Simulation summary

Task: estimate the DFT-r2SCAN result for the (201) surface of sulphur trioxide (No. 19).
Answer: surface formation energy 0.0 J/m²

Q: What does DFT-r2SCAN give for the (103) surface of chromium disilicide (No. 139) (spin-restricted)?
A: The surface formation energy is 2.5 J/m².

Task: estimate the r2SCAN+rVV10 result for the (100) surface of CuPSe2 (No. 14).
Answer: surface formation energy 0.1 J/m²

Task: estimate the DFT-r2SCAN result for the (201) surface of Ca2VO4 (Pbam).
Answer: surface formation energy 0.7 J/m²

Q: What does DFT-r2SCAN give for the (201) surface of Th3NiPt2 (Cmcm) (no spin)?
A: The surface formation energy is 1.3 J/m².

Q: What does DFT-r2SCAN give for the (100) surface of TiSi2O6 (No. 61)?
A: The surface formation energy is 0.7 J/m².

Task: estimate the DFT-r2SCAN result for the (130) surface of Cu3Se2S (No. 63).
Answer: surface formation energy 0.4 J/m²

Task: estimate the DFT-r2SCAN result for the (40-1) surface of ZnGa5ZrN7 (P21).
Answer: surface formation energy 1.8 J/m²

Task: estimate the r2SCAN+rVV10 result for the (311) surface of zinc-blende GaSb (F-43m).
Answer: surface formation energy 0.8 J/m²

Task: estimate the DFT-r2SCAN result for the (023) surface of Zr4GeN2 (No. 63).
Answer: surface formation energy 1.9 J/m²

Task: estimate the DFT-r2SCAN result for the (10-10) surface of Sr8Ti7SiO24 (No. 148) (remark: may be polar).
Answer: surface formation energy 1.4 J/m²

Task: estimate the DFT-r2SCAN result for the (10-1) surface of TaPt3 (No. 11).
Answer: surface formation energy 2.1 J/m²

Task: estimate the DFT-r2SCAN result for the (0001) surface of Ba3MgSi2O8 (No. 164) (remark: may be polar).
Answer: surface formation energy 1.9 J/m²

Task: estimate the DFT-r2SCAN result for the (101) surface of LaRuOsSi2 (No. 129).
Answer: surface formation energy 1.7 J/m²

Task: estimate the r2SCAN+rVV10 result for the (310) surface of AgCu9Be5Si5Te20 (No. 82) (remark: may be polar).
Answer: surface formation energy 0.6 J/m²

Task: estimate the DFT-r2SCAN result for the (111) surface of antiperovskite PtCu3N.
Answer: surface formation energy 1.6 J/m²

Task: estimate the DFT-r2SCAN result for the (103) surface of sodium bismuth sulfide (No. 141).
Answer: surface formation energy 0.3 J/m²

Q: What does DFT-r2SCAN give for the (010) surface of CaGa4 (No. 12) (remark: perhaps lowered by a distortion)?
A: The surface formation energy is 0.7 J/m².

Task: estimate the DFT-r2SCAN result for the (111) surface of TcGe (No. 198).
Answer: surface formation energy 2.0 J/m²

Task: estimate the DFT-r2SCAN result for the (110) surface of Ca24PdSn3O30(O2) (No. 99).
Answer: surface formation energy 1.4 J/m²

Task: estimate the DFT-r2SCAN result for the (11-20) surface of ZrGa2 (No. 194).
Answer: surface formation energy 1.3 J/m²

Task: estimate the DFT-r2SCAN result for the (01-12) surface of Sc2WOs3 (No. 164).
Answer: surface formation energy 2.6 J/m²

Task: estimate the r2SCAN+rVV10 result for the (001) surface of NiPdTe (No. 129) (spin-restricted).
Answer: surface formation energy 0.7 J/m²

Task: estimate the r2SCAN+rVV10 result for the (110) surface of MoRe16OsAs42 (No. 8).
Answer: surface formation energy 1.1 J/m²